First-principles data

Q: What does r2SCAN+rVV10 give for the (3-10) surface of Cd2Be3Se4S (space group P1)?
A: The surface energy is 0.5 J/m².

Q: What does r2SCAN+rVV10 give for a (0 0 1) slab of LiMg4Zn2AlO8 (space group I4/mmm)?
A: The surface energy is 1.2 J/m².

Q: What does r²SCAN give for a (1 0 1) slab of Ca7GeTe8F48 (space group Imm2)?
A: The surface energy is 0.2 J/m².

Q: What does r²SCAN give for Os4ZnAl6Si (space group P2_1)?
A: The shear modulus is 123 GPa and the Young's modulus is 309 GPa.